DFT results

Q: What does PBEsol give for O9Si4Sn in C2?
A: The transverse speed of sound in a polycrystal is 4.039 km/s and the elastic Debye temperature is 600.1 K.

Q: What does MACE-MPA-0 (machine-learned potential) give for CsMnFeCl6 in P-31c (remark: not the ground state)?
A: The transverse speed of sound in a polycrystal is 1.639 km/s and the elastic Debye temperature is 170.9 K.

Q: What does PBEsol give for PdSi2Ti in Pmmm?
A: The transverse speed of sound in a polycrystal is 1.959 km/s and the elastic Debye temperature is 276.2 K.

Q: What does MACE-MPA-0 (machine-learned potential) give for Ca2In9La in I4/mmm (I4/mmm order with 67% unlike pairs)?
A: The transverse speed of sound in a polycrystal is 1.812 km/s and the elastic Debye temperature is 199.8 K.

Task: estimate the r2SCAN result for Co2Pd2Fe in I4mm (remark: doubtful: it relaxed to a cell whose proportions differ from the given one's by over 8%).
Answer: transverse speed of sound in a polycrystal 2.306 km/s and elastic Debye temperature 330.2 K

Task: estimate the PBEsol result for CdInLiSe3 in Cm.
Answer: transverse speed of sound in a polycrystal 1.659 km/s and elastic Debye temperature 185.9 K

Q: What does PBEsol give for Cs2NiF5 in P4/mmm?
A: The transverse speed of sound in a polycrystal is 1.841 km/s and the elastic Debye temperature is 223.1 K.

Q: What does PBEsol give for dicobalt boride in P63/mmc?
A: The transverse speed of sound in a polycrystal is 3.669 km/s and the elastic Debye temperature is 594.4 K.

Q: What does r2SCAN give for AsCl3Zn3 in Pm?
A: The transverse speed of sound in a polycrystal is 1.904 km/s and the elastic Debye temperature is 215.6 K.

Task: estimate the PBEsol result for MnNi4PtRu2 in P4/mmm.
Answer: transverse speed of sound in a polycrystal 3.079 km/s and elastic Debye temperature 448.2 K

Task: estimate the PBEsol result for CCuNSe in P63mc.
Answer: transverse speed of sound in a polycrystal 2.019 km/s and elastic Debye temperature 252.7 K

Task: estimate the SevenNet-0 (machine-learned potential) result for CaO6SeTi in P-31c.
Answer: transverse speed of sound in a polycrystal 3.408 km/s and elastic Debye temperature 490.1 K